Calculated properties

compound & symmetry & method & remark & mixing energy relative to FeCo$_2$NiB$_2$ and FeCo$_2$PtB$_2$ in the Fmm2 structure [meV atom⁻¹] \\
\hline
Fe2Co4NiPtB4 & Amm2, no. 38 & DFT (r2SCAN) & doubtful: the cell and its end members may not have kept one structure & -6.697 \\